Simulation summary

Crystal; Space group; System; Theory; Remark; Result
Ca3Pd7Ag2; C2/m; -; AM05; -; density of states within about 0.4 eV of the Fermi energy 0.475 states/eV per atom
α-cristobalite GeO2; P41212; (001) surface, 10.8 Å film; GGA-PBEsol; -; ionization potential 8.07 eV
(100) Si3Ge2Sn surface; I-4m2; 8.0 Å film, hydrogen-capped; HSE; -; "z_max − z_min of the non-H nuclei in the slab 6.196 Å; minimum interatomic distance excluding H atoms 2.350 Å"
TiAl2; C2/m; Cd(Ti), 1 in 18; HSE; -; energy of substitution 2.54 eV
SrLaGaO4; I4mm; (100) surface, 3.8 Å film; GGA-PBEsol; -; surface energy 0.93 J m⁻²
ScAuGa; P63/mmc; -; WC; doubtful: it includes the strain energy of another functional's geometry; heat of formation -0.78 eV per atom
CuGa3Al2O8; Imm2; S(O) (next to 2 Al and 2 Ga), 1 in 16; GGA-PBEsol; -; energy of substitution 3.47 eV
FeAg2CuO4; P2/m; Ag(Cu) (q = 0), 32-atom cell; GGA-PBEsol; doubtful: the moment doesn't fit the electron count, so bands are partly filled on this k-mesh; "density of states within about 0.4 eV of the Fermi energy 0.484 states/eV per atom; spin polarisation of the electronic states near the Fermi level -42.14 %; net spin magnetic moment per cell 4.77 μ_B; maximum local spin moment 1.389 μ_B"